First-principles data

At the PBEsol level, polar orthorhombic (Pca21) HfO2 with Lu on 6.25% of the cation sites and compensating vacancies on 1.56% of the O sites ((001) film at -2% biaxial strain, one quasi-random Hf30Lu2O63 cell) (remark: not checked against measurements) shows a lattice constant a of 5.131 Å, a lattice constant b of 4.928 Å and a lattice constant c of 5.136 Å.
According to LDA, cation-deficient rocksalt ZnO with 12.5% Ga and 6.25% compensating vacancies on the cation sublattice (0 GPa, Zn39Ga6O48 quasirandom supercell, single configuration) has a lattice constant a of 4.201 Å.
According to PBEsol, layered hexagonal (held flat) ZnS with Mg on 16.7% of the cation sites (stress-free, one quasi-random Zn40Mg8S48 cell) (remark: not checked against measurements) has a lattice constant a of 4.001 Å and a lattice constant c of 5.610 Å.
According to r2SCAN, layered hexagonal phase of GaN containing beryllium at 16.7% and silicon at 16.7% of the cation sites, constrained to stay flat (0 GPa, Ga32Be8Si8N48 quasirandom supercell, single configuration) (remark: not checked against measurements) has a lattice constant a of 3.186 Å and a lattice constant c of 4.730 Å.
At the PBEsol level, layered hexagonal (held flat) AlN with Si on 2.08% of the cation sites and C on 2.08% of the anion sites (stress-free, one quasi-random Al47SiCN47 cell) (remark: not checked against measurements) shows a lattice constant a of 3.299 Å and a lattice constant c of 4.152 Å.
According to r²SCAN+rVV10, planar-constrained hexagonal h-GaN with 4.17% of the cations replaced by Fe (0 GPa, Ga46Fe2N48 quasirandom supercell, single configuration) (remark: not checked against measurements) has a lattice constant a of 3.306 Å and a lattice constant c of 4.692 Å.
According to r²SCAN+rVV10, planar-constrained hexagonal h-GaN with 33.3% of the cations replaced by Lu (lattice-matched in plane to wurtzite (0001), biaxially strained by -3%, one SQS supercell (Ga32Lu16N48)) (remark: not checked against measurements) has a lattice constant a of 3.257 Å and a lattice constant c of 5.833 Å.
At the r2SCAN level, rock salt GaN with Mg on 4.17% of the cation sites and Ta on 2.08% of the cation sites (stress-free, one quasi-random Ga45Mg2TaN48 cell) (remark: not checked against measurements) shows a lattice constant a of 4.230 Å.
At the r²SCAN+rVV10 level, TiO2 in the rutile structure with In on 1 of the Ti sites and H on 1 of the interstitial sites in 16 formula units (space group P1, lowest-energy configuration sampled, fully relaxed at zero pressure, a ≤ b in the parent rutile frame) (remark: not checked against measurements; the rutile cell can't hold a distortion that may lower it) shows a lattice constant a of 4.578 Å, a lattice constant b of 4.653 Å, a lattice constant c of 2.975 Å, a volume per formula unit of 31.68 Å³ and a largest deviation of a cell angle from 90° of 0.5 degrees.
At the r2SCAN level, a disordered zinc-blende Cd0.75Hg0.25Te alloy shows a lattice constant a of 6.562 Å, a mean Cd-Te bond length of 2.839 Å and a mean Hg-Te bond length of 2.847 Å.
At the PBEsol level, zinc blende Zn0.67Mg0.33O doped with Al on 12.5% of cation sites, charge-compensated by cation vacancies on 6.25% of cation sites (0 GPa, Zn23Mg16Al6O48 quasirandom supercell, single configuration) (remark: not checked against measurements) shows a lattice constant a of 4.526 Å.
According to r2SCAN, intermetallic NbAl3 (I4/mmm) (D0_22 structure, held at a fixed hydrostatic pressure of 8 GPa) has a lattice constant a of 3.767 Å and a lattice constant c of 8.414 Å.
According to r2SCAN, layered hexagonal phase of AlN containing gallium at 4.17% and lanthanum at 4.17% of the cation sites, constrained to stay flat (0 GPa, Al44Ga2La2N48 quasirandom supercell, single configuration) (remark: not checked against measurements) has a lattice constant a of 3.335 Å and a lattice constant c of 4.266 Å.
At the r²SCAN+rVV10 level, rock salt Al0.67Sc0.33N with As on 2.08% of the anion sites (0 GPa, Al32Sc16N47As quasirandom supercell, single configuration) (remark: not checked against measurements) shows a lattice constant a of 4.245 Å.
At the LDA level, Na+Al co-substituted ZnO in the zinc blende structure (cation site fractions: Na 8.33%, Al 8.33%) (0 GPa, Zn40Na4Al4O48 quasirandom supercell, single configuration) (remark: not checked against measurements) shows a lattice constant a of 4.501 Å.
According to PBEsol, Na+Al co-substituted ZnO in the zinc blende structure (cation site fractions: Na 4.17%, Al 4.17%) (0 GPa, Zn44Na2Al2O48 quasirandom supercell, single configuration) (remark: not checked against measurements) has a lattice constant a of 4.554 Å.